| Crystal | Symmetry | System | Method | Result |
|---|---|---|---|---|
| TiAl2 | Cmmm | (010) surface, 18.2 Å film | r2SCAN | work function 4.34 eV |
| Ga2NiS4 | - | V_Ga (q = 0) in a sheet, simulation box of 28 atoms | r2SCAN | theoretical widest gap near the Fermi level 0.472 eV; theoretical gap between filled and empty levels 0.000 eV |